Simulation summary

formula, space group, theory, theoretical density [g cm⁻³], E_compound − E_competing phases [meV atom⁻¹], cohesion energy [eV per atom], experiment
SnS2, "Fd-3m, no. 227", r2SCAN, 4.27, -79, 3.54, "SnS2 (P-3m1): cohesive energy 3.49 eV per atom (heats of formation); SnS2 (berndtite, P-3m1): density 4.5 g/cm³ (synthetic)"